product complex (PC) for the ligand exchange Co(CH2CHCH2)(CO)3(g) + Si2H6(g) → CoH(CO)3(g) + CH2CHCH2SiH2SiH3(g), total electron spin 0 | PBE0-D3(BJ)//ωB97X-D3(BJ) (remark: not checked against measurements) | enthalpy minus the summed enthalpies of the isolated reactants, all at 298 K: -24.3 kJ/mol
ruthenium metal (space group P63/mmc), unsupported nanowire of diameter 0.47 nm with its axis along [10-10], made, 6 atoms/cell | RPBE on rescaled r2SCAN geometries | Fermi-level DOS per atom: 1.62 states/(eV atom)
4H-carborundum, Ti_Si center, 4H polytype, charge -1, spin 1/2, on the quasi-cubic site of Si, about C1 symmetry, nucleus: C with 3 Si at 1.84 to 1.85 Å and 1 Ti at 2.12 Å, 2.12 Å from the atom with the most spin | DD-PBE0 on HSE06 geometries (remark: not fully relaxed; sensitive to the k-mesh) | A_iso(¹³C): -13.6 MHz | dipolar ¹³C hyperfine coupling constant T (A∥ = a_iso + 2T): -0.81 MHz | Voronoi atomic spin population ρ: 0.019 electrons
gaseous MoO2(Me-amd)2, name: bis(N,N'-dimethylacetamidinato)dioxomolybdenum | ωB97X-D3(BJ) | net atomic charge of molybdenum in the Hirshfeld scheme: 0.89 e | partial charge per O atom (Hirshfeld): -0.38 e | Hirshfeld charge on each N,N'-dimethylacetamidinato ligand: -0.07 e
one Ar atom on free-standing graphene with a six-atom hole (one ring), activated complex for permeation | RPBE-D3(0) on r2SCAN+rVV10 geometries | size of the largest atomic moment that opposes the main one (in its PAW sphere): 0.54 μB | size of the largest atomic moment (in its PAW sphere): 0.54 μB
lutetium monosilicide (space group Cmcm), (110)-oriented single crystal, current in the (110) plane at 90° to [001], completely diffuse boundary scattering at the surfaces | r2SCAN + a Boltzmann size-effect model (remark: not checked against measurements; its bulk resistivity comes from a calculation that missed its lab check) | thin-film resistivity at 295 K and 5 nm thickness: 58.4 micro-ohm cm | thin-film resistivity at 295 K and 10 nm thickness: 46.6 micro-ohm cm | thin-film resistivity at 295 K and 20 nm thickness: 40.3 micro-ohm cm
YPt2Si2 (space group I4/mmm), after r2SCAN structural relaxation | DFT (PBEsol) | product of bulk resistivity and electron mean free path for current along a, with constant mean free path: 12.5 ×10⁻¹⁶ Ω m² | resistivity–mean free path product for transport along c, constant-λ approximation: 9.09 ×10⁻¹⁶ Ω m² | ρ×λ figure of merit (constant mean free path, from the isotropic average of the conductivity tensor): 11.1 ×10⁻¹⁶ Ω m²
gas-phase reaction [ZnMeBr]2 → 2 ZnMeBr | a collision-limit estimate on CCSD(T)//PBE0-D3(BJ) (remark: not checked against measurements) | log10 k∞ (s⁻¹), upper bound, 200 °C: 8.9 | log10 k∞ (s⁻¹), upper bound, 300 °C: 10.2 | log10 k∞ (s⁻¹), upper bound, 400 °C: 11.0
polar orthorhombic hafnium dioxide (space group Pca21), V_O center, charge -1, spin 1/2, on the O site with 4 Hf at a mean 2.18 Å, about C1 symmetry, nucleus: Hf with 6 O at 2.08 to 2.40 Å, with the most spin | hybrid DFT (HSE06) (remark: hardly checked against measurements for such a metal; the electron may be partly the host's own; the orbital term is left out, and may be large; the isotropic part lacks core polarization) | smallest-magnitude principal value of the ¹⁷⁷Hf hyperfine tensor: -0.42 MHz | intermediate-magnitude principal value of the ¹⁷⁷Hf hyperfine tensor: -9.76 MHz | largest-magnitude principal value of the ¹⁷⁷Hf hyperfine tensor: -18.2 MHz
a-InGaZnO4 (cooling rate 3 K/ps), In atom (neighbours O at 2.03, 2.11 and 2.18 Å; H at 1.77 Å; nearest metal In at 3.06 Å; 1.77 Å from the defect) at an O vacancy holding one H (charge 0; as H on metal; the missing O was bonded to 3 In; nearest metals In at 2.1 Å, In at 2.1 Å, In at 2.2 Å, Zn at 2.9 Å and Ga at 3.5 Å) | HSE06 on r2SCAN geometries (remark: a learned potential made the glass; it may ionize in a larger cell; this form is never the stable one in HSE06) | Ns↑ − Ns↓ in the atom's PAW sphere: 0.017 electrons | p-orbital spin population in the atom's PAW sphere: 0.028 electrons | nd↑ − nd↓ in the atom's PAW sphere: 0.011 electrons
amorphous SiO2 bearing 4.1 OH groups per square nanometer, C atom (in C5H13O2Si; bonded to 2 H, C and Si) of the adsorbed product of the step O-H* + Si(nPr)(OMe)3 → O-Si(nPr)(OMe)2* + MeOH, at a coverage of 0.69/nm² | r2SCAN ΔSCF on r2SCAN+rVV10 geometries (remark: not checked against measurements; one small patch, and a learned potential made the glass; the surface is metastable, as it has a lower form; the product may have lower forms) | core-level C 1s binding-energy shift (relative to C bonded to 2 H, C and Si in gaseous Si(nPr)(OMe)3): 0.60 eV | initial-state part of the C 1s shift (relative to C bonded to 2 H, C and Si in gaseous Si(nPr)(OMe)3): 1.11 eV | final-state (screening) part of the C 1s shift (relative to C bonded to 2 H, C and Si in gaseous Si(nPr)(OMe)3): -0.51 eV
gallium(III) arsenide (space group F-43m), S_As at the Ga core of the 90° Shockley partial dislocation, Burgers vector 1/6⟨112⟩, line along ⟨110⟩, glide plane (111), core structure: glide set, with the double-period reconstruction, one defect per 16.0 Å of line | DFT (r2SCAN) (remark: this method missed its lab check in Si; includes the potential of a charged line, which depends on the cell) | Eb to the dislocation (Eb > 0 attractive), EF − E_VBM = 0.21 eV: 0.60 eV | Eb to the dislocation (Eb > 0 attractive), EF − E_VBM = 0.82 eV: 0.60 eV
interfacial Ge dangling bond (Si₂Ge back-bonds) at SiO2 on unstrained Si0.25Ge0.75(001), 0.9 Å into the Si0.25Ge0.75 from interface 1, total charge 0, reaction: Ge-H → bare Ge + H in a nearby bond | RPBE + transition-state theory with a kT/h prefactor (remark: one path at one site in one model; the products have a lower arrangement; the same calculation in HSE06 missed its lab check) | log10 of the ZPE-corrected reverse rate constant in s⁻¹ at 125 °C: 9.8 | log10 of the ZPE-corrected reverse rate constant in s⁻¹ at 400 °C: 11.3
β-Si3N4(0001) with OH and NH coverages of 6.0 and 6.0 nm⁻², etch step (*N)2(*NH)SiF + HF(g) + H2O(g) → (*N)2SiF2···*NH2 + H2O(g) (HF adding across the Si-N back bond (to *NH), with H2O as the proton's relay), periodic slab with a lateral area of 1.50 nm² | transition-state theory on HSE06-D3(BJ)//r2SCAN+rVV10 with a ωB97M-V cluster correction (remark: r2SCAN+rVV10 missed its lab check on barriers; a higher saddle may lie on the way; a lower path may exist; the surface is metastable, as it has a lower form) | log10 of the elementary-step rate constant in s⁻¹ from the adsorbed state at T = 25 °C: -18.2 | log10 of the elementary-step rate constant in s⁻¹ from the adsorbed state at T = 250 °C: -5.8 | log10 of the elementary-step rate constant in s⁻¹ from the adsorbed state at T = 600 °C: 0.7
elemental silicon, nearest-neighbor Al_Si–S_Si pair, charge 0, spin 1/2, about Cs symmetry, nucleus: Si with 4 Si at 2.35 to 2.36 Å, 3.65 Å from the atom with the most spin, mean of 2 alike | PBEsol on HSE06 geometries | Voronoi atomic spin population ρ: 0.024 electrons
wurtzite AlN with 33.3% Sc on the cation sublattice, single-domain (0001) epitaxial film, +1% biaxial strain, alloy modeled by one Al32Sc16N48 SQS | r2SCAN+rVV10 (remark: not checked against measurements) | stiffness tensor element c11: 305 GPa | stiffness tensor element c12: 146 GPa | stiffness tensor element c13: 133 GPa | stiffness tensor element c33: 185 GPa | stiffness tensor element c44: 111 GPa
gaseous ZrCp(NMe2)2, name: (cyclopentadienyl)bis(dimethylamido)zirconium | PBE0-D3(BJ)//ωB97X-D3(BJ) (remark: not checked against measurements; a ground state's spin is unsure; more diffuse functions might bind the anion more; the ion is at best metastable) | adiabatic electron affinity (AEA): 0.00 eV | vertical detachment energy of the anion: 0.05 eV
gaseous MoOBr4, name: tetrabromooxomolybdenum | PBE0-D3(BJ)//ωB97X-D3(BJ) (remark: not checked against measurements) | ionization energy without geometry relaxation: 9.62 eV | adiabatic IP (cation undergoes rearrangement): 9.09 eV | E(neutral) − E(anion) with both at the neutral equilibrium geometry: 4.19 eV | adiabatic electron affinity (AEA): 4.40 eV | vertical detachment energy of the anion: 4.48 eV
interstitial N2 in a-InGaZnO with In:Ga:Zn = 5:1:3, relative to gas-phase N2 with the Fermi level at the bottom of the conduction band, in the configuration beside a void that for defect charge 0 is molecular N2, one nitrogen atom bonded to no metal and the other to zinc at 2.48 Å | HISS (remark: a learned potential made the glass; not checked against measurements; without dispersion; one site in one model) | formation energy of the defect in the 0 charge state: 0.91 eV
Pd2Al3 (space group P-3m1), D513 structure, in tension along [0001], other stresses relaxed | DFT (r2SCAN) (remark: not checked against measurements) | engineering tensile strain at peak stress: 17.5 %
indium(III) nitride, Ge_In center, [defect] = 1×10²⁰ cm⁻³, q = +1, ignoring scattering from mobile carriers | r2SCAN + T-matrix and Boltzmann transport (remark: this method missed its lab check on dopants that give free carriers; the defect's scattering is probably a little low) | in-plane (⊥ c) lattice thermal conductivity at 300 K: 67.6 W/mK | c-axis lattice thermal conductivity κL at 300 K: 72.0 W/mK
H2* dissociation to 2 H* on Mo(110) pre-covered with 8.9 Cl atoms/nm², simulation cell of 1.12 nm² in the surface plane | rev-vdW-DF2 | length of the breaking H-H bond at the TS: 0.98 Å | absolute value of the transition-state imaginary frequency, frozen slab: 420 cm^-1 | net adsorbate charge at the transition state from Bader analysis: -0.23 e | ZPE correction to the forward barrier: 0.04 eV
a-InGaZnO (In:Ga:Zn = 4:2:3), O atom (bonded to 1 In and 2 Ga; 2.89 Å from the defect) at an O vacancy holding one H (charge +1; as H on metal; the missing O was bonded to 2 In and 2 Ga; nearest metals Ga at 1.8 Å, Ga at 2.1 Å, In at 2.5 Å, In at 2.5 Å and Zn at 3.2 Å) | DFT (r2SCAN) (remark: not checked against measurements; a learned potential made the glass; without the cell's charged background, about 0.2 eV higher per unit of positive charge; with the core hole its sign may differ) | O 1s binding energy shift without final-state effects, relative to the O average in the defect-free film: 0.23 eV | O 1s BE shift (initial state only, same atom, defective minus pristine): 0.13 eV
Al (space group Fm-3m), Pd on Al's site at the top of the slip by 1/6[11-2] on (111) | RPBE on r2SCAN geometries (remark: not checked against measurements) | ΔE_seg (site adjacent to the fault plane, nearest position, negative = segregation favored): 0.023 eV | minimum segregation energy among sites near the fault, negative if attractive: -0.034 eV